Simulation summary

crystal; case; method; result
Si-terminated ZrSi2(021) slab with Nb substituted at one Si site 5.6 Å below the surface; b > a > c, Nb off-site after relaxation; rev-vdW-DF2; "height of Nb above the clean surface's top atoms -5.91 Å; displacement of Nb from the lattice site 0.86 Å; distance from Nb to the nearest Si 2.72 Å; distance from Nb to the nearest Zr 2.77 Å; Bader charge of Nb 0.32 e; largest displacement of a host atom 0.42 Å"
Si-terminated Mo3Si(110) slab with Nb substituted at one Si site 3.2 Å below the surface; -; rev-vdW-DF2; "height of Nb above the clean surface's top atoms -3.15 Å; displacement of Nb from the lattice site 0.08 Å; distance from Nb to the nearest Mo 2.69 Å; Bader charge of Nb 0.57 e; largest displacement of a host atom 0.14 Å"